Calculated properties

* amorphous InGaZnO4, O atom (bonded to 3 In and 1 Zn; 3.36 Å from the defect) at interstitial H (charge +1; as a hydroxyl; nearest metals Ga at 2.4 Å, Ga at 2.6 Å, In at 2.7 Å, In at 2.8 Å and In at 2.8 Å): HSE06 on r2SCAN geometries (remark: such values missed their lab check; a learned potential made the glass) quadrupole coupling C_Q of ¹⁷O 3.89 MHz
* the reaction RuH(PF3)3* → RuH(PF3)2* + PF3* on Ru(0001): harmonic transition-state theory on optB88-vdW//rev-vdW-DF2 (remark: the same calculation in rev-vdW-DF2 missed its lab check on barriers; a bond is so stretched that an adsorbate may be little more than its pieces; a ligand is bound by another atom than usual; an earlier saddle may be higher) log10 of the backward rate constant in s⁻¹ (300 °C, per site at unit coverages) 6.4
* the gas-phase dissociative electron attachment e⁻ + SiMe2(OEt)2 → SiMe2(OEt) + OEt⁻: PBE0-D3(BJ)//ωB97X-D3(BJ) (remark: not checked against measurements) thermochemical threshold energy at 0 K 3.39 eV
* an isolated pair of neutral I and Os atoms, lowest electronic state found, relative to the separate atoms: scalar-relativistic MP2 (remark: not checked against measurements; lacks spin-orbit coupling, which matters here) interaction energy (2 Å apart) 0.846 eV, interaction energy (2.2 Å apart) -1.645 eV, interaction energy (2.4 Å apart) -2.342 eV
* zinc-blende GaP (F-43m), Mn on Ga's site, in its lowest form at each charge: HSE06 hybrid DFT (remark: it may have changed its form; not checked against measurements) change in formation energy at -1% strain under uniaxial stress along [110] in the most favourable orientation (charge 0) -45 meV
* interstitial H near the interface of pseudomorphic Si on Si0.75Ge0.25(001), 1.3 Å into the Si from interface 1, bonded to 2 Si at charge +1, bonded to 1 Si at charge -1: HSE06 hybrid DFT (remark: one site in one model; shallow levels aren't counted) stable charge with the Fermi level at the VBM of Si0.75Ge0.25 1 e, stable charge with the Fermi level at the CBM of Si0.75Ge0.25 -1 e
* Ir(111), with a quarter layer of O in fcc hollows (2×2), Al atom (bonded to 2 C and Cl, and to O of the surface) of intact adsorbed AlMe2Cl, coverage 0.98 per nm²: RPBE ΔSCF on r2SCAN+rVV10 geometries (remark: not checked against measurements; at best metastable, as a reacted form is lower) core-level Al 2p3/2 binding-energy shift (relative to Al bonded to 2 C and Cl in gaseous AlMe2Cl, after adding the adsorbate-free surface's work function) -2.20 eV
* Ti_6/h-BN monolayer, lowest-energy structure found, unreacted with the surface: DFT (PBEsol) (remark: the same calculation in r2SCAN+rVV10 missed its lab check) binding energy per atom against isolated adatoms (positive if bound) 2.62 eV, energy to detach one atom as an isolated adatom 3.43 eV, energy per atom relative to the bulk metal 2.08 eV, binding energy per atom against free atoms (positive if bound) 3.75 eV, energy to split into adsorbed clusters of 4 and 2 atoms 4.16 eV, energy to split into adsorbed clusters of 3 and 3 atoms 3.09 eV
* α-cristobalite SiO2(101) surface with 4.9 single silanol groups per nm², C atom (in C6H17HfN2O2; bonded to 2 H, N and C; one of 2 alike) of the adsorbed product of the step O-Hf(NEtMe)3* + H2O2 → O-Hf(NEtMe)2(OOH)* + HNEtMe (earlier: Hf(NEtMe)4 binds at O-H and loses NEtMe as HNEtMe), coverage = 0.61/nm2: r2SCAN+rVV10 (remark: the product may have lower forms) shortest bond length C-H 1.09 Å, longest bond length C-H 1.10 Å, bond length C-N 1.48 Å, bond length C-C 1.52 Å, height above the adsorbate-free surface's top heavy atom 3.0 Å
* gas-phase reaction Sc(OMe)3 → Sc(OMe)2 + OMe: PBE0-D3(BJ) (remark: not checked against measurements) bond dissociation enthalpy at 298 K 449.2 kJ/mol, reaction entropy at 298 K and 1 bar 145 J/(mol K)
* surface dissociation step AlHI2* + * → AlHI* + I* on Al/Ir-terminated IrAl(110): RPBE//rev-vdW-DF2 (remark: the barrier may be too low, as DFT didn't follow the whole path) energy of the transition state relative to the gas-phase reactant -1.85 eV
* a 6-atom Sb cluster on Ta(110), lowest form found, unreacted with the surface: RPBE (remark: the same calculation in r2SCAN+rVV10 missed its lab check) binding energy per atom against isolated adatoms (positive if bound) -0.06 eV, energy to detach one atom as an isolated adatom -0.26 eV, binding energy per atom against free atoms (positive if bound) 3.94 eV, energy to split into adsorbed clusters of 4 and 2 atoms -0.19 eV, energy to split into adsorbed clusters of 3 and 3 atoms -0.21 eV
* MoPt2Si3 (#26), DFT-r2SCAN optimised structure, a0 < c0 < b0: DFT (PBEsol) product ρλ of resistivity and mean free path (constant mean free path, along a) 20.4 ×10⁻¹⁶ Ω m², product ρλ of resistivity and mean free path (constant mean free path, along b) 53.2 ×10⁻¹⁶ Ω m², product ρλ of resistivity and mean free path (constant mean free path, along c) 18.9 ×10⁻¹⁶ Ω m², product ρλ of resistivity and mean free path (constant mean free path, from the conductivity's mean over directions) 24.8 ×10⁻¹⁶ Ω m²
* gaseous CF3CN, name: trifluoroacetonitrile: binary-encounter-Bethe (BEB) theory on Hartree-Fock orbitals with an ωB97M-V threshold (remark: not checked against measurements) total electron-impact ionization cross section at 15 eV 0.0987 Å², total electron-impact ionization cross section at 20 eV 0.758 Å², total electron-impact ionization cross section at 30 eV 2.69 Å², total electron-impact ionization cross section at 50 eV 5.10 Å², total electron-impact ionization cross section at 70 eV 6.15 Å², total electron-impact ionization cross section at 100 eV 6.64 Å²
* indium-doped silicon (Fd-3m) with a substitutional dopant concentration of 9.2×10²⁰ cm⁻³ (1.85 at.%), periodically doped with neutral impurities, r2SCAN cell parameters from before doping, excluding SOC: r2SCAN meta-GGA (remark: not checked against measurements) Fermi level below the valence band edge (undoped host with as many holes in jellium) 0.286 eV
* SiGe (F-43m) with C on 6.25% of the Ge sites (1.5×10²¹ cm⁻³), ordered alloy, periodic array of neutral dopants, at the undoped r2SCAN lattice, no spin-orbit coupling: TASK on r2SCAN geometries (remark: not checked against measurements) number of free carriers per dopant in the host's bands 0.00